{"formula": "(100) tetragonal CaNiCN surface", "sg": "P4/nmm, tetragonal", "case": "t_film = 10.3 Å", "xc": "TM", "remark": "doubtful: it includes the strain energy of another functional's geometry", "γ_surf [J/m^2]": 1.65}
{"formula": "NbIr", "sg": "Pmma", "case": "Cu substituting for Nb (site 2 of 2), 1 in 12", "xc": "PBEsol", "substitution energy [eV]": 1.17}
{"formula": "orthorhombic phosphorus pentabromide (PBr5)", "sg": "Pbcm, orthorhombic", "xc": "PBEsol+D3", "computed VBM–CBM gap [eV]": 1.83}
{"formula": "orthorhombic Mn3SnC (manganese tin carbide)", "sg": "Cmcm, orthorhombic", "xc": "HSE06", "remark": "doubtful: it relaxed to a cell whose proportions differ from the given one's by over 8%", "magnetic moment [Bohr magnetons per atom]": 2.38, "measured": "Mn3SnC (perovskite, Pm-3m): saturation moment per atom 0.42 μB (ferromagnetic, per Mn atom)"}
{"formula": "monoclinic Al3As2Sb", "sg": "Pm, monoclinic", "xc": "optB88-vdW", "computed max. energy gap near E_F [eV]": 0.984, "computed highest occupied to lowest unoccupied eigenvalue gap [eV]": 0.984}
{"formula": "tetragonal HfTaC2 (hafnium tantalum carbide)", "sg": "P4/nmm, tetragonal", "case": "(100) slab, t_film = 4.8 Å", "xc": "LDA", "E_vac − E_F [eV]": 4.15}
{"formula": "monoclinic cadmium metagermanate (CdGeO3)", "sg": "C2/c, monoclinic", "case": "(001) slab, t_film = 5.3 Å", "xc": "N12-SX", "EA [eV]": 3.93}
{"formula": "cubic Mg7TiH16 (magnesium titanium hydride)", "sg": "Fm-3m, cubic", "case": "neutral Ti antisite on the Mg site (site 2 of 2), 24-site supercell", "xc": "HSE06", "remark": "doubtful", "degree of spin polarisation around E_F [%]": -34.77}
{"formula": "trigonal SrPt2CuSi2 (strontium platinum copper silicide)", "sg": "P-3m1, trigonal", "case": "Pb-on-Si substitution, 1 in every 8 substituted", "xc": "HSE06", "mean density of states in a window of roughly ±0.4 eV centred on E_F [states/eV per atom]": 0.261}
{"formula": "trigonal Cd5ZnSe2Te4", "sg": "P3m1, trigonal", "case": "As-on-Te substitution (site 2 of 4), 1 in every 16 substituted", "xc": "LDA", "remark": "doubtful", "net spin magnetisation per cell [μ_B]": 0.174, "highest spin moment of any atom [μ_B]": 0.053}
{"formula": "Fe4As3PSe4", "sg": "P1", "xc": "PBEsol", "volume [Å^3/atom]": 15.1}
{"formula": "tetragonal SrScPt2In intermetallic", "sg": "I-4m2, tetragonal", "case": "Hg-on-In substitution, 1 in every 5 substituted", "xc": "BLYP", "remark": "doubtful: it includes the strain energy of another functional's geometry", "substitution energy [eV]": 0.06}
{"formula": "VO3", "sg": "C2/m", "xc": "LDA+U", "remark": "doubtful: the moment doesn't fit the electron count, so bands are partly filled on this k-mesh", "highest spin moment of any atom [μ_B]": 0.202}
{"formula": "hexagonal thallium(I) orthoborate (Tl3BO3)", "sg": "P6_3/m, hexagonal", "case": "neutral Tl-site vacancy, 28-atom cell, chemical potentials of the pure elements", "xc": "r²SCAN", "E_f [eV]": 1.71}
{"formula": "monoclinic ordered InP0.625Sb0.375", "sg": "Pm, monoclinic", "case": "neutral O in an interstitial position, 32-atom cell, chemical potentials of the pure elements", "xc": "r²SCAN", "E_f [eV]": -1.81}
{"formula": "Sn3Pt2S10", "sg": "C2/m", "xc": "HISS", "electron effective mass m* [m_e]": 0.75}
{"formula": "IrZn2Ge (iridium zinc germanide)", "case": "(0001) surface slab, ca. 8 Å thick, in the ordered crystal's own setting, outermost Zn sites occupied by Hg", "xc": "PBEsol", "E_vac − E_F [eV]": 5.19}
{"formula": "(11-20) rhombohedral ordered Rb2S0.5Se0.5 surface", "sg": "R-3m, rhombohedral", "case": "t_film = 5.5 Å", "xc": "r²SCAN", "γ_surf [J/m^2]": 0.23}
{"formula": "rhombohedral V2CS", "sg": "R-3m, rhombohedral", "case": "neutral vanadium-site vacancy, 28-atom cell, chemical potentials of the pure elements", "xc": "rMS-RPBEl", "remark": "doubtful: it includes the strain energy of another functional's geometry", "E_f [eV]": 2.08}
{"formula": "MgNi2Ga", "sg": "P4/mmm", "case": "(110) surface, 4.1 Å film", "xc": "HSE06", "E_vac − E_F [eV]": 4.25}
{"formula": "Al8P7As", "sg": "Amm2", "xc": "MN15", "computed max. energy gap near E_F [eV]": 3.351, "computed highest occupied to lowest unoccupied eigenvalue gap [eV]": 3.351}
{"formula": "cubic Rb2MnI6 (rubidium manganese iodide)", "sg": "Fm-3m, cubic", "case": "(111) slab, t_film = 19.2 Å", "xc": "r²SCAN+rVV10", "magnetic moment [Bohr magnetons per atom]": 0.33}
{"formula": "tetragonal Pd5CuIn4 intermetallic", "sg": "P4/mmm, tetragonal", "case": "(110) slab, t_film = 4.5 Å", "xc": "SOGGA", "E_vac − E_F [eV]": 4.50}
{"formula": "tetragonal ScTiSi (scandium titanium silicide)", "sg": "P4/nmm, tetragonal", "xc": "PBEsol", "lowest optical-branch frequency at the BZ center (negative for an imaginary mode) [cm^-1]": 164.1}
{"formula": "SrPdAuAs2 (strontium palladium gold arsenide)", "case": "(100) surface slab, ca. 9 Å thick, in the ordered crystal's own setting", "xc": "SCAN+rVV10", "mean density of states in a window of roughly ±0.2 eV centred on E_F [states/eV per atom]": 0.371}
{"formula": "cubic MgTiIrRh intermetallic", "sg": "F-43m, cubic", "case": "neutral Ti antisite on the Ir site, 32-atom cell, chemical potentials of the pure elements", "xc": "SCAN+rVV10", "remark": "doubtful: it includes the strain energy of another functional's geometry", "E_f [eV]": 2.97}
{"formula": "trigonal RbCdCrCl6 (rubidium cadmium chromium chloride)", "sg": "P312, trigonal", "case": "Ti-on-Cr substitution, 1 in every 6 substituted", "xc": "PET-OMat-S (machine-learned potential)", "substitution energy [eV]": -2.06}
{"formula": "tetragonal ordered IrIn0.2Al0.8", "sg": "P4/mmm, tetragonal", "xc": "TM", "mean density of states in a window of roughly ±0.4 eV centred on E_F [states/eV per atom]": 0.221}
{"formula": "CdHgZn2S4", "sg": "Pm", "case": "Cu substituting for Cd, 1 in 4", "xc": "PET-OMat-S (machine-learned potential)", "substitution energy [eV]": 1.02}
{"formula": "monoclinic Zr3S2Se4", "sg": "C2/m, monoclinic", "case": "isolated sheet, layer number N = 1", "xc": "r²SCAN+D3(BJ)", "ΔH_f [eV per atom]": -1.59}
{"formula": "Ruddlesden-Popper Sr2TiO4", "sg": "I4/mmm", "case": "(001) surface, 6.3 Å film", "xc": "HSEsol", "valence band maximum below the vacuum level [eV]": 5.03}
{"formula": "rhombohedral SrIrRh2Ga4 intermetallic", "sg": "R-3m, rhombohedral", "case": "Na-on-Sr substitution, 1 in every 4 substituted", "xc": "r²SCAN", "substitution energy [eV]": 1.39}